Ag7HgZrNb7O24 (R3), gap: HSE06, wavelength: 589, thickness: 500 / r²SCAN / computed Kane energy of the transition across the least direct gap 0.00 eV
BiInTe (Pnma), temperature: 600, bands: hse06, carriers: electrons, doping: 19 / strained cells' levels (r2SCAN, without spin-orbit coupling) / electrons' deformation potential 3.3 eV
Nb4O8Sr2TeYb (P2_1/m) / GGA-PBEsol / shear modulus 58 GPa / Young's modulus 149 GPa
Ca3MgO (Pm-3m) / anisotropic Eliashberg theory in r2SCAN / superconducting temperature by anisotropic Eliashberg theory in r2SCAN, with any correction for spin-orbit coupling 0.0 K
F4LuRb (P2_1/c) / r²SCAN / energy of formation -3.94 eV/atom
cinnabar-type HgSe, (0001) facet / r2SCAN+rVV10 / surface energy 0.40 J/m2
Hf2ZrB4N (R-3m) / r²SCAN / bulk modulus 256 GPa
Y2InSi2 (P4/mbm) / revTPSS / computed band gap 0.00 eV
Ca3P2Pt (Pnma) / r²SCAN / net moment 0.00 μB/atom
delafossite CuRhO2 (R-3m), temperature: 600, bands: hse06, carriers: holes, doping: 21 / phonons at Γ and the response to a field (r2SCAN) / static permittivity, as AMSET was given it 11.3 / polar phonon's effective energy 76 meV
pyrochlore O7Sm2Zr2, temperature: 300 / Boltzmann equation in r2SCAN / mean width of the phonons, as a share of their frequency, in r2SCAN at 300 K 9.8 %
GeIn2N4Zn (Pc), (210) facet / r2SCAN+rVV10 / surface energy 1.80 J/m2
AsInNaSb3 (Pnma) / r²SCAN / energy of formation -0.27 eV/atom
FeH3Mn7O17 (P1) / r2SCAN+U / volume 9.8 Å³/atom
BN2Nd (P2_1) / r2SCAN+rVV10 / density 6.14 g/cm³ / energy above competing phases 57 meV/atom; vs experimental value: BN2Nd (monoclinic): density = 6.27 g/cm³ (calculated from X-ray cell)
Au2PtSbSc3Si2 (Imm2) / r²SCAN / computed band gap 0.52 eV